With GGA-PBEsol, we obtain for GeLaN2O2Y (P3m1) an atomic volume of 17 Å³/atom.
Calculations on AgF4Li3Sr4Te4 (I-42m) with r²SCAN yield an atomic volume of 22 Å³/atom.
Calculations on titanium chromium niobium oxide (TiCr2NbO8) (C222) (at 4.5 gigapascals) with r²SCAN yield an atomic volume of 11 Å³/atom.
With GGA-PBEsol, we obtain for Ga2Al4P3Sb3 (Pmm2) an atomic volume of 24 Å³/atom.